Sn6Cu3Co (001) surface (No. 14), 9.1 Å thick layer
functional: DFT-r2SCAN
density of states within about 0.2 eV of the Fermi level: 0.409 states/eV per atom

TaTiSi2, (11-20) film, about 7 Å thick ({110} on the underlying cubic axes), with Ge for the outermost Si
functional: r2SCAN+rVV10
density of states within about 0.2 eV of the Fermi level: 0.591 states/eV per atom
spin polarisation near the Fermi level: 19.95 %
largest spin moment on one atom: 0.554 μB

Al3ZnSr2 (010) surface (No. 8), 11.7 Å thick layer
functional: r2SCAN+D3(BJ)
density of states within about 0.2 eV of the Fermi level: 0.562 states/eV per atom

Al3NiTi2 (10-10) surface (No. 194), 8.8 Å thick layer
functional: DFT-r2SCAN
density of states within about 0.2 eV of the Fermi level: 0.574 states/eV per atom
spin polarisation near the Fermi level: -14.93 %
largest spin moment on one atom: 1.044 μB